Relaxed structures from a DFT study of interstitial O near the interface of amorphous HfO2 on amorphous InGaZnO4

They can include metastable forms and reference structures, such as a clean host or a free molecule. Learned potentials proposed many of the starting structures, and made any amorphous part.

A periodic cell (Ga20Hf40In20O161Zn20, charge -2), relaxed in r2SCAN:
261
Lattice="11 0 0 0 11 0 0 0 26.3517" pbc="T T T"
O 7.942 1.096 0.044
O 6.092 8.377 0.104
O 4.463 5.679 0.348
In 1.701 9.294 0.322
O 5.227 0.053 0.439
O 3.478 8.305 0.609
Ga 0.855 4.343 0.679
O 10.254 5.545 0.712
Zn 5.361 1.983 0.979
In 9.643 2.1 0.955
O 0.112 7.976 1.204
O 1.776 5.706 1.484
O 7.678 9.809 1.488
O 7.255 5.438 1.603
Zn 6.933 7.452 1.627
In 4.861 9.579 1.841
O 0.741 2.778 1.918
In 9.697 9.503 1.949
In 1.945 1.034 1.971
In 3.623 6.582 2.048
O 0.798 10.274 1.96
Zn 7.347 0.6 2.143
O 3.767 2.095 2.186
Ga 9.063 5.516 2.188
O 6.674 2.432 2.375
O 8.722 7.459 2.363
O 9.286 3.649 2.545
Ga 0.72 6.785 2.558
O 9.298 0.808 2.684
O 5.282 7.751 2.795
Zn 3.395 3.77 2.869
Zn 6.396 4.258 2.922
O 3.275 10.479 2.954
O 2.087 7.854 3.119
O 4.736 5.1 3.324
O 5.914 10.844 3.337
O 10.464 5.89 3.584
Ga 1.728 9.625 3.695
Zn 4.34 0.956 3.822
In 0.172 3.697 3.839
O 2.039 4.595 3.832
Zn 8.244 2.546 3.864
O 10.136 9.275 4.028
O 1.235 0.569 4.175
O 7.618 5.85 4.455
In 8.925 7.574 4.552
In 10.121 0.338 4.65
In 5.499 6.821 4.687
Ga 6.658 10.216 4.899
O 6.836 3.239 5.041
O 9.854 2.594 5.102
O 7 8.455 5.069
O 3.729 2.216 5.28
O 3.443 6.448 5.295
O 8.049 0.412 5.362
O 1.89 9.223 5.523
In 2.992 4.386 5.692
O 1.238 3.089 5.768
Ga 7.255 4.793 5.921
O 5.424 0.096 5.972
Zn 5.485 2.183 6.005
In 1.873 1.022 6.168
Ga 2.817 7.815 6.282
O 5.658 5.533 6.417
O 9.823 7.568 6.492
O 10.907 10.889 6.566
Zn 0.281 8.909 6.736
O 4.531 8.426 6.79
Ga 10.724 3.103 6.883
Ga 7.888 1.063 7.083
Ga 4.664 10.16 7.343
O 8.29 4.955 7.44
O 10.97 4.819 7.588
Ga 9.704 6.17 7.638
O 6.479 2.157 7.662
O 9.208 2.267 7.747
Zn 5.522 6.984 7.672
O 1.662 7.459 7.666
O 2.988 10.888 7.669
O 3.082 4.396 7.777
O 0.853 1.906 7.988
O 8.446 10.73 8.236
Zn 1.615 5.629 8.296
In 10.384 0.509 8.603
O 7.16 7.316 8.67
O 5.675 10.43 8.84
In 7.783 3.492 8.895
O 0.517 9.659 8.914
In 7.463 9.244 9.215
Ga 2.317 10.087 9.232
Zn 2.092 2.389 9.271
Ga 4.198 4.552 9.299
O 4.465 6.459 9.253
Zn 5.504 1.343 9.374
O 10.179 6.753 9.397
O 3.999 2.677 9.637
O 6.09 4.519 9.994
O 3.577 8.947 9.966
Ga 10.842 8.407 10.095
O 2.396 5.407 10.241
O 7.135 2 10.256
O 2.214 0.465 10.406
In 6.308 6.633 10.514
Ga 3.116 7.176 10.517
O 10.02 1.096 10.591
O 8.91 4.022 10.636
O 9.204 9.128 10.625
Ga 9.603 5.721 10.824
O 1.372 2.751 11.075
O 1.349 7.925 11.075
O 6.414 8.811 11.05
Ga 4.823 9.818 11.115
O 5.128 0.611 11.292
In 8.178 0.621 11.352
Zn 0.661 0.67 11.594
In 3.479 1.818 11.624
O 8.146 6.485 11.636
Zn 6.816 3.407 11.667
Ga 1.737 4.412 11.744
O 10.973 5.175 11.923
O 4.547 6.776 11.874
O 3.546 3.893 12.209
In 9.858 3.17 12.379
In 8.553 8.48 12.56
O 0.279 9.976 12.561
O 4.153 9.38 12.789
O 7.915 2.166 12.883
Ga 4.502 5.25 12.87
Ga 1.05 8.343 12.948
O 7.97 10.505 13.046
O 6.219 4.552 13.14
O 10.815 1.595 13.281
O 10.373 7.5 13.342
O 2.721 1.035 13.388
O 1.996 6.709 13.435
Zn 5.492 8.241 13.46
O 1.238 3.971 13.64
Zn 7.774 5.807 13.697
O 7.197 7.641 13.856
O 9.396 4.58 13.969
Zn 10.331 10.737 13.976
Hf 0.201 5.738 14.116
Zn 3.281 10.316 14.189
Hf 1.475 2.16 14.471
Hf 7.438 0.973 14.611
O 4.274 5.544 14.703
O 1.835 8.867 14.741
O 5.678 2.266 15.056
Hf 2.983 7.146 15.249
O 4.7 8.238 15.308
Hf 5.675 4.245 15.381
O 9.005 10.888 15.369
O 0.718 0.328 15.527
O 8.466 2.36 15.708
O 7.351 5.212 15.663
O 6.113 10.841 15.721
O 1.651 5.677 15.821
O 2.926 2.648 15.862
O 10.197 6.029 15.902
O 0.145 2.799 15.95
O 3.385 10.736 16.084
Hf 9.199 4.271 16.173
Hf 4.55 1.279 16.526
Hf 10.035 1.167 16.56
Hf 1.319 9.745 16.724
Hf 5.849 9.046 16.755
O 7.53 8.057 16.91
O 2.414 7.864 17.13
O 10.813 8.267 17.119
O 5.394 4.264 17.314
Hf 0.612 6.423 17.438
Hf 1.791 3.363 17.487
O 10.904 4.356 17.64
O 10.51 10.613 17.803
O 8.319 4.609 17.931
O 5.107 7.405 17.881
O 5.883 1.475 18.031
Hf 6.768 6.109 18.119
Hf 9.053 8.759 18.128
O 9.351 1.973 18.286
O 3.493 2.274 18.271
O 2.264 10.277 18.354
O 2.132 5.158 18.545
O 5.13 9.921 18.51
O 7.98 10.41 18.543
O 1.043 2.002 18.671
Hf 3.563 8.506 18.998
Hf 5.254 3.218 19.151
O 8.139 7.184 19.179
Hf 9.858 3.761 19.282
O 10.609 6.151 19.3
Hf 9.707 0.412 19.638
Hf 6.345 0.254 19.741
Hf 2.582 0.849 19.691
O 5.849 5.299 19.66
O 1.681 7.784 19.678
O 10 8.983 19.949
O 6.878 2.513 20.165
O 4.592 1.27 20.367
Hf 1.406 5.779 20.37
O 8.638 4.765 20.469
O 0.549 0.167 20.604
O 4.283 7.585 20.619
O 3.034 9.93 20.602
O 9.733 2.199 20.741
O 0.434 4.053 20.715
O 4.182 3.823 20.768
O 8.141 0.173 20.913
Hf 9.286 6.653 20.892
Hf 0.807 9.127 21.041
O 2.293 2 21.39
O 6.023 9.913 21.413
Hf 4.697 5.714 21.564
Hf 7.606 3.542 21.746
O 0.181 7.024 21.733
O 7.971 7.828 21.836
Hf 0.402 2.251 21.896
O 2.575 5.934 21.971
O 6.54 5.199 22.233
Hf 4.219 9.228 22.236
Hf 4.166 2.324 22.316
Hf 7.936 9.774 22.387
O 2.104 8.694 22.59
O 10.118 9.537 22.559
O 4.077 0.225 22.823
O 8.973 5.56 22.786
O 6.214 2.435 22.861
O 5.105 7.371 23.032
O 8.816 2.841 23.221
O 4.175 4.272 23.186
O 0.624 0.808 23.447
O 0.48 3.404 23.521
Hf 7.283 6.721 23.516
Hf 1.569 6.965 23.453
O 8.549 0.102 23.994
O 7.214 8.776 24.071
O 3.29 2.094 24.28
Hf 9.721 4.43 24.345
O 4.036 9.26 24.448
Hf 10.426 10.385 24.387
O 6.152 0.333 24.565
Hf 7.384 1.988 24.556
O 0.128 6.022 24.554
O 2.997 6.335 24.673
O 5.943 5.854 24.817
Hf 4.157 0.225 24.871
O 0.668 8.614 24.915
Hf 1.234 2.023 25.015
O 8.534 6.426 25.133
Hf 3.991 4.322 25.155
Hf 4.642 7.42 25.26
O 8.185 3.686 25.474
O 5.567 3.064 25.724
O 9.304 9.225 25.839
Hf 7.296 10.02 25.787
O 10.851 0.732 25.933
O 10.738 3.281 25.887
Hf 10.182 7.261 25.857
O 2.27 3.642 25.996
O 2.427 0.358 26.14
Zn 6.787 4.806 26.223

A periodic cell (Ga20Hf40In20O161Zn20, charge -1, net moment 1 μB), relaxed in r2SCAN:
261
Lattice="11 0 0 0 11 0 0 0 26.3517" pbc="T T T"
O 7.897 1.075 0.049
O 6.061 8.375 0.097
In 1.733 9.293 0.27
O 5.199 0.07 0.447
O 4.39 5.662 0.396
O 3.446 8.218 0.621
Ga 0.835 4.32 0.694
O 10.332 5.547 0.836
In 9.591 2.102 0.924
Zn 5.258 2.013 0.968
O 0.2 7.921 1.138
O 7.66 9.777 1.475
Zn 6.953 7.419 1.573
O 7.163 5.37 1.677
In 4.891 9.504 1.769
In 1.864 1.029 1.903
O 0.677 2.793 1.928
In 9.693 9.511 1.883
O 0.732 10.262 1.867
O 1.818 5.345 1.955
Zn 7.302 0.579 2.08
O 3.635 2.17 2.146
Ga 8.981 5.479 2.209
In 3.643 6.551 2.156
O 8.753 7.418 2.28
O 6.546 2.358 2.418
Ga 0.672 6.76 2.51
O 9.187 3.63 2.646
O 9.273 0.827 2.652
O 3.215 10.41 2.688
O 5.342 7.695 2.774
Zn 2.997 3.787 2.927
Zn 6.204 4.182 2.969
O 2.031 7.816 3.098
O 5.922 10.742 3.353
Zn 4.346 0.899 3.499
O 4.517 4.925 3.462
O 10.442 5.915 3.619
Ga 1.714 9.615 3.575
In 0.072 3.814 3.762
Zn 8.144 2.414 3.909
O 10.232 9.26 3.947
O 1.239 0.606 4.075
O 1.949 3.986 4.526
O 7.622 5.923 4.507
In 9.052 7.562 4.516
In 10.209 0.342 4.601
In 5.703 7.112 4.759
Ga 6.835 10.329 4.871
O 6.744 3.244 5.041
O 3.59 6.768 5.049
O 7.221 8.575 4.989
O 8.181 0.656 5.215
O 10.18 2.64 5.204
O 3.977 0.944 5.312
O 2.032 9.403 5.425
In 3.55 4.767 5.684
Ga 7.217 4.787 5.908
In 2.062 0.665 6.094
Zn 5.353 2.141 6.095
Ga 2.95 8.007 6.202
O 5.624 5.613 6.369
O 3.629 2.843 6.532
O 9.87 7.536 6.47
O 10.979 10.781 6.51
O 6.135 10.967 6.451
O 4.701 8.468 6.775
Zn 0.335 8.848 6.758
Ga 10.622 3.097 6.946
Ga 7.744 0.96 7.093
O 8.302 4.912 7.402
O 0.034 4.815 7.458
O 1.729 7.554 7.489
Ga 4.845 10.165 7.48
O 0.971 1.958 7.634
Ga 9.704 6.136 7.599
O 6.487 2.226 7.723
O 3.109 10.725 7.742
O 9.189 2.197 7.764
O 3.198 4.853 7.769
Zn 5.533 6.971 7.772
O 8.5 10.631 8.138
Zn 1.597 5.771 8.268
In 10.422 0.471 8.472
O 7.21 7.293 8.704
In 7.786 3.477 8.924
O 0.556 9.624 8.898
Zn 2.057 2.362 9.135
O 5.697 10.428 9.094
O 10.276 6.72 9.339
In 7.537 9.226 9.26
Ga 2.347 10.041 9.289
Zn 5.489 1.449 9.419
Ga 4.166 4.634 9.358
O 4.545 6.54 9.388
O 3.933 2.763 9.585
O 6.093 4.518 10.063
Ga 10.873 8.402 10.103
O 3.603 8.966 10.072
O 2.143 0.536 10.296
O 7.164 1.996 10.298
O 2.396 5.503 10.254
O 10.08 1.016 10.451
O 9.027 4.015 10.564
In 6.35 6.636 10.594
Ga 3.16 7.223 10.649
O 9.244 9.076 10.636
Ga 9.632 5.733 10.784
O 1.351 2.831 10.948
O 1.357 7.963 11.117
O 6.489 8.816 11.118
Ga 4.93 9.918 11.088
O 5.066 0.746 11.319
In 8.29 0.666 11.355
Zn 0.646 0.667 11.571
In 3.378 1.885 11.572
Zn 6.72 3.356 11.712
Ga 1.704 4.458 11.707
O 8.193 6.466 11.651
O 10.97 5.246 11.943
O 4.564 6.812 11.989
O 3.507 3.943 12.193
In 9.832 3.258 12.423
In 8.556 8.481 12.573
O 0.263 10.003 12.575
O 4.247 9.493 12.781
O 7.912 2.195 12.894
Ga 4.475 5.252 12.924
Ga 1.027 8.375 12.988
O 8.057 10.54 13.039
O 10.765 1.61 13.214
O 6.199 4.552 13.182
O 2.625 1.049 13.326
O 10.369 7.531 13.403
O 1.993 6.723 13.456
Zn 5.49 8.258 13.451
O 1.183 3.962 13.616
Zn 7.762 5.824 13.738
O 7.198 7.65 13.866
Zn 10.246 10.767 13.948
O 9.373 4.618 14.002
Hf 0.199 5.76 14.14
Zn 3.28 10.36 14.148
Hf 1.42 2.155 14.465
Hf 7.409 0.993 14.619
O 1.846 8.889 14.74
O 4.25 5.523 14.756
O 5.645 2.27 15.061
Hf 2.981 7.153 15.264
O 4.699 8.235 15.305
Hf 5.677 4.248 15.402
O 8.956 10.9 15.393
O 0.666 0.344 15.519
O 8.417 2.377 15.722
O 7.336 5.24 15.717
O 6.084 10.848 15.723
O 1.634 5.682 15.832
O 2.873 2.635 15.852
O 0.076 2.816 15.934
O 10.184 6.038 15.931
O 3.344 10.755 16.057
Hf 9.195 4.278 16.199
Hf 4.521 1.28 16.521
Hf 9.995 1.171 16.569
Hf 1.308 9.762 16.705
Hf 5.839 9.046 16.751
O 7.521 8.064 16.912
O 2.405 7.873 17.133
O 10.81 8.28 17.123
O 5.374 4.263 17.333
Hf 1.768 3.366 17.483
Hf 0.604 6.434 17.451
O 10.892 4.354 17.655
O 10.483 10.618 17.814
O 5.095 7.405 17.886
O 5.853 1.469 18.033
O 8.312 4.606 17.966
Hf 6.754 6.107 18.118
Hf 9.041 8.762 18.124
O 9.326 1.984 18.299
O 3.47 2.28 18.266
O 2.254 10.278 18.345
O 5.108 9.919 18.509
O 2.122 5.155 18.552
O 7.961 10.41 18.553
O 1.024 1.996 18.663
Hf 3.548 8.503 18.993
Hf 5.225 3.215 19.148
O 8.125 7.182 19.177
Hf 9.835 3.775 19.297
O 10.592 6.139 19.315
Hf 9.673 0.419 19.638
Hf 6.315 0.249 19.738
Hf 2.559 0.847 19.679
O 5.843 5.294 19.675
O 1.662 7.775 19.674
O 9.98 8.95 19.96
O 6.85 2.5 20.159
O 4.562 1.267 20.368
Hf 1.39 5.769 20.372
O 8.636 4.775 20.523
O 0.519 0.168 20.603
O 4.266 7.591 20.631
O 3 9.924 20.604
O 0.428 4.039 20.72
O 9.696 2.203 20.753
O 4.162 3.826 20.773
O 8.112 0.168 20.921
Hf 9.262 6.682 20.897
Hf 0.796 9.123 21.03
O 2.272 1.995 21.383
O 5.989 9.915 21.429
Hf 4.682 5.716 21.566
Hf 7.553 3.531 21.73
O 0.164 7.021 21.744
O 7.913 7.822 21.843
Hf 0.381 2.24 21.873
O 2.558 5.936 21.975
Hf 4.187 9.22 22.238
Hf 4.132 2.327 22.31
O 6.519 5.194 22.26
Hf 7.905 9.768 22.385
O 2.081 8.687 22.593
O 10.082 9.535 22.558
O 4.033 0.22 22.829
O 8.96 5.62 22.837
O 6.172 2.42 22.864
O 5.084 7.37 23.059
O 8.747 2.861 23.23
O 4.153 4.277 23.189
O 0.605 0.801 23.437
Hf 1.53 6.96 23.447
O 0.426 3.393 23.511
Hf 7.258 6.71 23.544
O 8.525 0.092 24.012
O 7.233 8.755 24.095
O 3.266 2.115 24.291
Hf 9.684 4.413 24.336
Hf 10.414 10.384 24.37
O 3.99 9.254 24.481
O 6.129 0.309 24.553
Hf 7.333 1.986 24.559
O 0.1 6.005 24.587
O 2.954 6.316 24.681
Hf 4.131 0.228 24.861
O 5.902 5.835 24.855
O 0.636 8.605 24.893
Hf 1.196 2.036 24.991
Hf 3.97 4.318 25.153
O 8.492 6.37 25.224
Hf 4.588 7.397 25.276
O 8.186 3.645 25.532
O 5.552 3.054 25.712
Hf 7.287 10.017 25.769
O 10.812 0.758 25.916
O 10.706 3.295 25.891
Hf 10.157 7.252 25.863
O 9.31 9.222 25.868
O 2.224 3.678 25.986
O 2.384 0.361 26.096
Zn 6.779 4.788 26.242

A periodic cell (Ga20Hf40In20O161Zn20), relaxed in r2SCAN:
261
Lattice="11 0 0 0 11 0 0 0 26.3517" pbc="T T T"
O 7.879 1.152 0.083
O 6.059 8.44 0.118
In 1.722 9.341 0.237
O 4.39 5.738 0.402
O 5.191 0.11 0.458
Ga 0.841 4.367 0.687
O 3.447 8.304 0.654
O 10.345 5.597 0.828
Zn 5.22 2.067 0.872
In 9.608 2.143 0.916
O 0.206 7.966 1.135
O 7.682 9.854 1.501
Zn 6.938 7.46 1.567
O 7.167 5.4 1.664
In 4.856 9.588 1.819
In 1.884 1.074 1.917
O 0.678 2.842 1.95
O 1.825 5.404 1.948
In 9.704 9.498 1.851
O 0.766 10.3 1.893
O 3.583 2.281 2.024
Zn 7.293 0.651 2.086
Ga 8.992 5.538 2.186
In 3.659 6.609 2.161
O 8.738 7.456 2.269
O 6.326 2.321 2.496
Ga 0.692 6.817 2.513
O 9.192 3.701 2.621
O 9.219 0.97 2.738
O 5.35 7.764 2.788
O 3.28 10.587 2.839
Zn 2.957 3.857 2.879
Zn 6.232 4.203 2.923
O 2.055 7.877 3.103
Zn 4.578 1.22 3.405
O 4.539 4.946 3.431
O 5.909 10.793 3.394
O 10.454 5.97 3.612
Ga 1.766 9.676 3.569
In 0.071 3.867 3.776
Zn 8.302 2.452 3.927
O 10.191 9.278 3.92
O 1.215 0.596 4.134
O 1.943 4.079 4.53
O 7.639 5.982 4.502
In 9.061 7.591 4.523
In 10.173 0.306 4.607
In 5.723 7.131 4.752
O 4.083 2.455 4.933
Ga 6.821 10.328 4.886
O 6.943 3.285 5.015
O 3.627 6.756 5.018
O 7.227 8.595 5.064
O 10.186 2.633 5.198
O 8.17 0.598 5.309
O 2.053 9.387 5.431
In 3.649 4.711 5.563
Ga 7.305 4.837 5.9
Zn 5.66 2.144 6.038
In 1.89 0.488 6.163
O 3.553 1.783 6.171
Ga 2.97 7.97 6.176
O 5.885 0.099 6.293
O 5.647 5.548 6.331
O 9.884 7.474 6.475
O 10.894 10.672 6.534
O 4.728 8.441 6.741
Zn 0.333 8.745 6.827
Ga 10.616 3.036 6.96
Ga 7.779 0.934 7.143
O 0.072 4.744 7.448
O 8.345 4.875 7.418
O 1.775 7.439 7.455
Ga 4.824 10.135 7.465
O 3.26 4.511 7.603
Ga 9.762 6.077 7.614
O 0.92 1.864 7.676
O 6.503 2.198 7.748
Zn 5.537 6.928 7.732
O 3.067 10.614 7.744
O 9.189 2.145 7.792
Zn 1.73 5.604 8.121
O 8.461 10.561 8.14
In 10.394 0.384 8.515
O 7.18 7.231 8.7
O 0.548 9.524 8.882
In 7.793 3.448 8.95
O 5.726 10.388 9.024
Zn 2.039 2.244 9.157
Ga 4.189 4.505 9.267
O 4.501 6.412 9.278
In 7.52 9.152 9.279
Ga 2.34 9.934 9.314
Zn 5.49 1.356 9.441
O 10.242 6.665 9.351
O 3.931 2.644 9.557
O 6.087 4.443 10.018
O 3.633 8.861 10.032
O 2.381 5.376 10.134
Ga 10.86 8.32 10.116
O 2.138 0.431 10.311
O 7.154 1.937 10.306
O 10.06 0.941 10.473
O 9.025 3.95 10.587
In 6.314 6.557 10.568
Ga 3.142 7.104 10.566
O 9.235 9.02 10.636
Ga 9.622 5.673 10.798
O 1.345 2.725 10.95
O 1.378 7.897 11.086
O 6.46 8.744 11.107
Ga 4.894 9.808 11.125
O 5.053 0.632 11.315
In 8.267 0.602 11.382
Zn 0.64 0.608 11.588
In 3.383 1.806 11.577
Ga 1.698 4.377 11.649
O 8.168 6.407 11.635
Zn 6.721 3.295 11.719
O 10.993 5.188 11.916
O 4.536 6.717 11.899
O 3.499 3.884 12.14
In 9.84 3.191 12.438
In 8.563 8.421 12.582
O 0.26 9.934 12.571
O 4.205 9.38 12.8
O 7.914 2.138 12.901
Ga 4.45 5.195 12.899
Ga 1.047 8.315 12.974
O 6.177 4.499 13.149
O 8.035 10.471 13.056
O 10.776 1.548 13.225
O 2.641 0.99 13.335
O 2.006 6.68 13.449
O 10.381 7.461 13.358
Zn 5.5 8.212 13.486
O 1.197 3.905 13.591
Zn 7.757 5.754 13.701
O 7.197 7.584 13.857
O 9.389 4.572 13.982
Zn 10.275 10.704 13.972
Hf 0.221 5.701 14.122
Zn 3.276 10.303 14.167
Hf 1.439 2.114 14.468
Hf 7.421 0.955 14.637
O 4.252 5.501 14.723
O 1.837 8.845 14.742
O 5.656 2.247 15.074
Hf 2.98 7.122 15.268
O 4.701 8.2 15.325
Hf 5.668 4.224 15.403
O 8.975 10.871 15.402
O 0.676 0.31 15.522
O 8.437 2.348 15.721
O 7.345 5.185 15.666
O 6.086 10.822 15.727
O 2.89 2.613 15.844
O 1.645 5.639 15.831
O 0.103 2.795 15.931
O 10.194 6.009 15.901
O 3.351 10.718 16.065
Hf 9.188 4.26 16.191
Hf 4.522 1.254 16.526
Hf 10.011 1.159 16.574
Hf 1.305 9.732 16.716
Hf 5.834 9.034 16.768
O 7.516 8.053 16.92
O 2.395 7.849 17.135
O 10.796 8.261 17.122
O 5.381 4.287 17.336
Hf 0.591 6.412 17.437
Hf 1.768 3.36 17.47
O 10.884 4.343 17.647
O 10.481 10.605 17.827
O 5.087 7.407 17.909
O 5.854 1.476 18.031
O 8.307 4.624 17.956
Hf 6.748 6.111 18.142
Hf 9.038 8.764 18.131
O 9.332 1.992 18.291
O 3.47 2.281 18.259
O 2.246 10.27 18.35
O 2.113 5.149 18.549
O 5.102 9.93 18.513
O 1.027 1.987 18.65
O 7.96 10.413 18.561
Hf 3.546 8.507 19
Hf 5.215 3.221 19.145
O 8.115 7.193 19.19
Hf 9.829 3.795 19.3
O 10.592 6.137 19.311
Hf 9.666 0.437 19.637
Hf 6.312 0.261 19.739
Hf 2.556 0.853 19.675
O 5.845 5.299 19.695
O 1.669 7.783 19.683
O 9.978 8.925 19.973
O 6.847 2.518 20.15
O 4.561 1.287 20.366
Hf 1.389 5.774 20.366
O 8.641 4.803 20.531
O 0.508 0.177 20.607
O 4.268 7.609 20.642
O 2.997 9.938 20.606
O 9.697 2.217 20.743
O 0.428 4.045 20.72
O 4.156 3.843 20.775
O 8.109 0.189 20.923
Hf 9.264 6.721 20.9
Hf 0.801 9.131 21.023
O 2.268 2.002 21.379
O 5.984 9.94 21.433
Hf 4.68 5.736 21.572
Hf 7.536 3.562 21.715
O 0.168 7.041 21.743
O 7.907 7.86 21.85
Hf 0.378 2.249 21.866
O 2.555 5.952 21.975
Hf 4.186 9.242 22.238
Hf 4.126 2.35 22.308
O 6.518 5.226 22.273
Hf 7.896 9.803 22.397
O 2.077 8.712 22.596
O 10.06 9.568 22.573
O 4.035 0.247 22.828
O 8.963 5.673 22.846
O 6.166 2.446 22.861
O 5.085 7.409 23.066
O 8.743 2.895 23.205
O 4.149 4.308 23.19
Hf 1.536 6.982 23.436
O 0.602 0.828 23.452
O 0.426 3.412 23.504
Hf 7.254 6.754 23.543
O 8.517 0.14 24.037
O 7.226 8.8 24.113
O 3.261 2.14 24.294
Hf 9.701 4.435 24.304
Hf 10.405 10.42 24.371
Hf 7.334 2.03 24.548
O 3.972 9.287 24.485
O 6.124 0.356 24.575
O 0.103 6.033 24.58
O 2.963 6.367 24.687
Hf 4.124 0.257 24.855
O 5.892 5.885 24.859
O 0.624 8.64 24.887
Hf 1.204 2.072 24.994
Hf 3.974 4.387 25.15
O 8.478 6.422 25.238
Hf 4.593 7.454 25.291
O 8.208 3.684 25.511
O 5.574 3.128 25.677
Hf 7.28 10.065 25.788
O 10.814 0.793 25.94
O 10.719 3.336 25.892
Hf 10.158 7.278 25.85
O 9.309 9.261 25.888
O 2.226 3.735 25.971
O 2.384 0.391 26.101
Zn 6.825 4.854 26.207
